First-principles data

Within HLE17, monoclinic BaAgBiS3 (space group #11) (remark: doubtful) is found to have a m$_h$* (harmonic average over directions) of 1.821 m₀.
Within vdW-DF2, a 2D sheet of monoclinic KSnFBr$_2$ (space group P2$_1$/m) (number of layers: 1) is found to have a m$_h$* (harmonic average over directions) of 1.143 m₀.
Within LDA, a 2D sheet of monoclinic Hf$_2$SSe$_3$ (space group P2$_1$/m) (number of layers: 1) is found to have a m$_h$* (harmonic average over directions) of 0.174 m₀.
Within SOGGA11, rhombohedral BaSrMn$_2$F$_{12}$ (space group R$\bar{3}$m) (remark: doubtful) is found to have a m$_h$* (harmonic average over directions) of 6.813 m₀.
BaSrTi2O6 (space group P4mm) was studied in r²SCAN (remark: doubtful), where its m$_h$* (harmonic average over directions) equals 1.203 m₀.
A sheet of Sn2O3 (space group R-3) (1 layer) was studied in LDA, where its m$_h$* (harmonic average over directions) equals 1.191 m₀.
Within LDA, monoclinic AgGaOS (space group P2$_1$/c) is found to have a m$_h$* (harmonic average over directions) of 1.067 m₀.
monoclinic Zn$_3$SnSi$_2$O$_9$ (space group C2) was studied in PBEsol+D3 (remark: doubtful), where its m$_h$* (harmonic average over directions) equals 1.991 m₀.
Within PBEsol, trigonal Mg$_2$PbS$_3$ (space group P$\bar{3}$m1) is found to have a m$_h$* (harmonic average over directions) of 0.394 m₀, a Voigt–Reuss–Hill shear modulus of 40.95 GPa, a polycrystalline Young's modulus (Hill) of 103.1 GPa, an elastic stiffness constant C$_{11}$ of 116.2 GPa and an elastic stiffness constant C$_{12}$ of 42.87 GPa.
K2PtI4 (space group P4/mmm) was studied in PBEsol, where its m$_h$* (harmonic average over directions) equals 1.982 m₀, its Voigt–Reuss–Hill shear modulus equals 5.32 GPa, its polycrystalline Young's modulus (Hill) equals 13.54 GPa, its elastic stiffness constant C$_{11}$ equals 23.65 GPa, its elastic stiffness constant C$_{12}$ equals 3.53 GPa and its elastic stiffness constant C$_{13}$ equals 5.02 GPa.
CrAlSe3 (space group P21/m) was studied in TASK, where its m$_h$* (harmonic average over directions) equals 0.893 m₀ and its max. atomic spin moment m$_s$ equals 3.465 μB.
tetragonal Ca$_4$BiTe$_2$Br (space group I4/mmm) was studied in GAM (remark: doubtful), where its m$_h$* (harmonic average over directions) equals 0.426 m₀.
Within TM, HfMo2O8 (space group Pmn21) is found to have a m$_h$* (harmonic average over directions) of 2.826 m₀.
tetragonal K$_2$CdGeSe$_4$ (space group I$\bar{4}$2m) was studied in SCAN, where its m$_h$* (harmonic average over directions) equals 0.960 m₀.
Within PBEsol, triclinic Sb$_3$AsN$_4$O$_4$ (space group P1) is found to have a m$_h$* (harmonic average over directions) of 2.303 m₀, a Voigt–Reuss–Hill shear modulus of 11.78 GPa, a polycrystalline Young's modulus (Hill) of 30.26 GPa, a frequency of the highest optical mode at Γ in the computed cell of 886.9 cm-1, a ΔH$_{mix}$ relative to SbNO (Cc) and AsNO (Cc) of -1.205 meV atom⁻¹ and a Poisson's ratio from the Hill-averaged bulk and shear moduli of 0.285.
Within LDA, monoclinic La$_4$SnPbO$_{10}$ (space group P2/m) is found to have a m$_h$* (harmonic average over directions) of 1.757 m₀.
Within HSE06, triclinic MgLiCuSiSTe$_3$ (space group P1) (remark: doubtful) is found to have a m$_h$* (harmonic average over directions) of 0.464 m₀.
Within r²SCAN, tetragonal K$_2$MnF$_5$ (potassium pentafluoromanganate(III)) (space group P4/mmm) (remark: not the ground state; doubtful) is found to have a m$_h$* (harmonic average over directions) of 1.545 m₀.
CuCdHgAlS4 (space group I-4) was studied in r²SCAN, where its m$_h$* (harmonic average over directions) equals 0.487 m₀, its Voigt–Reuss–Hill shear modulus equals 24.67 GPa, its polycrystalline Young's modulus (Hill) equals 66.41 GPa, its elastic stiffness constant C$_{11}$ equals 93.18 GPa, its elastic stiffness constant C$_{12}$ equals 62.38 GPa and its elastic stiffness constant C$_{13}$ equals 61.80 GPa.
Within r²SCAN, RbAlSbH (space group R3m) is found to have a m$_h$* (harmonic average over directions) of 0.282 m₀.
monoclinic Sr$_4$SnPbS$_6$ (space group C2) was studied in LDA, where its m$_h$* (harmonic average over directions) equals 1.126 m₀ and its ΔH$_{mix}$ relative to Sr$_2$SnS$_3$ (C2/c) and Sr$_2$PbS$_3$ (C2/c) equals 0.065 meV atom⁻¹.
Within r²SCAN+D4, CaMg5P4 (space group P-3m1) is found to have a m$_h$* (harmonic average over directions) of 0.357 m₀.
Within LDA, rhombohedral NaAlPb$_2$O$_6$ (space group R3) (remark: doubtful) is found to have a m$_h$* (harmonic average over directions) of 3.266 m₀.
Within PBEsol, trigonal Ac$_2$S$_2$Te (space group P$\bar{3}$m1) is found to have a m$_h$* (harmonic average over directions) of 0.486 m₀, a Voigt–Reuss–Hill shear modulus of 23.37 GPa, a polycrystalline Young's modulus (Hill) of 61.32 GPa, an elastic stiffness constant C$_{11}$ of 86.00 GPa and an elastic stiffness constant C$_{12}$ of 49.31 GPa.
tetragonal GaAl$_2$BN$_4$ (space group I$\bar{4}$) was studied in r²SCAN, where its m$_h$* (harmonic average over directions) equals 0.631 m₀.
monoclinic Na$_5$AuBr$_2$Cl$_2$ (space group C2/m) was studied in r²SCAN, where its m$_h$* (harmonic average over directions) equals 1.282 m₀ and its ΔH$_{mix}$ relative to Na$_5$AuCl$_4$ (C2/m) and Na$_5$AuBr$_4$ (C2/m) equals 3.820 meV atom⁻¹.
Sr4CaS5 (space group I4/mmm) was studied in BLYP, where its m$_h$* (harmonic average over directions) equals 0.544 m₀.
Within PBEsol, triclinic Pb$_4$STe$_3$ (space group P$\bar{1}$) (remark: doubtful) is found to have a m$_h$* (harmonic average over directions) of 0.107 m₀.
Within PBEsol, LiAg3Hg2Si2Se8 (space group P1) (remark: doubtful: the gap is so narrow that the bands may be inverted) is found to have a m$_h$* (harmonic average over directions) of 0.200 m₀.
Cd2Zn3S4Se (space group Imm2) was studied in PBEsol, where its m$_h$* (harmonic average over directions) equals 0.328 m₀, its Voigt–Reuss–Hill shear modulus equals 24.94 GPa, its polycrystalline Young's modulus (Hill) equals 66.74 GPa, its Poisson's ratio from the Hill-averaged bulk and shear moduli equals 0.338 and its isotropic aggregate V$_P$ equals 4.622 km s⁻¹.
Within TASK, AcFBrI (space group R3m) (remark: doubtful) is found to have a m$_h$* (harmonic average over directions) of 1.145 m₀.
A 2D sheet of monoclinic CuSe$_2$Cl (space group P2$_1$/c) (2L) was studied in rVV10, where its m$_h$* (harmonic average over directions) equals 0.886 m₀.